First-principles data

Calculations on ordered Mg0.125Zn0.875Te (space group Pm, monoclinic) (+2.4% axial strain along [100] at fixed cross-section) with PBEsol yield an avg. NN distance rNN of 2.653 Å, a minimum first-shell distance around Mg of 2.747 Å and a longest Mg bond length in the first coordination shell of 2.782 Å.

Calculations on La3Au3As4 (space group I-43d, cubic) with PBEsol yield an E_f of -0.9 eV/atom.

Calculations on ordered Sc0.5In0.5N (space group P4/mmm, tetragonal) with PBEsol (remark: doubtful) yield a hole eff. mass (directional harmonic avg.) of 0.511 m0.

Calculations on NbTi3O8 (space group C2/m) (-1.2% biaxial strain in the (100) plane) with r2SCAN yield an E_strained − E_unstrained of 3.148 meV/atom and a mean in-plane stress (negative in compression) of -3.694 GPa.

Calculations on Al6PAs5 (space group P3m1, trigonal) with GFN1-xTB (tight binding) yield a GH of 29.32 GPa, a modulus of elasticity (Hill average) of 76.97 GPa, a c11 of 115.0 GPa, a c12 of 49.38 GPa, a c13 of 41.25 GPa and a c33 of 122.0 GPa.

Calculations on ordered Hf0.5Ti0.5SnS4 (space group C2/m, monoclinic) with GLLB-SC (remark: doubtful) yield a hole eff. mass (directional harmonic avg.) of 0.462 m0.

Calculations on InPS4 (space group I-4, tetragonal) with PBE yield a lattice parameter along the a axis of 5.849 Å, a lattice constant c of 9.144 Å, a ρ of 2.910 g/cm³, an avg. NN distance rNN of 2.137 Å, a minimum first-shell distance around S of 2.060 Å and a longest S bond length in the first coordination shell of 2.060 Å. In the lab, it shows a = 5.59 Å (tetragonal) and a density of 3.177 g/cm³ (tetragonal, calculated from X-ray cell).

Calculations on Pr2MgSnO6 (space group P4/mmm) with PBEsol yield a magnetization M of 0.4 μ_B/atom.

Calculations on TiTaVSi6 (space group P2, monoclinic) with PET-MAD-S 1.6 (machine-learned potential) (remark: without LO-TO splitting) yield a highest phonon wavenumber at q = 0 (without LO–TO splitting) of 411 cm^-1.

With LDA, we obtain for caesium lead bromide (space group Amm2, orthorhombic) (+2.4% axial strain along [010] at fixed cross-section) a theoretical lowest direct bandgap of 1.635 eV.

With PBE, we obtain for MnFeNi6 (space group P4/mmm, tetragonal) (+3.6% [001] uniaxial strain) a lattice parameter along the a axis of 4.968 Å, a lattice constant c of 3.690 Å, a ρ of 8.442 g/cm³, an avg. NN distance rNN of 2.473 Å, a minimum first-shell distance around Fe of 2.484 Å and a longest Fe bond length in the first coordination shell of 2.537 Å.

Calculations on PbSiGe2 (space group R3m, rhombohedral) with PBE yield a density of states N(E) averaged over approximately EF ± 0.2 eV of 0.161 states/eV per atom and an avg. Fermi velocity vF of 5.914 10⁵ m/s.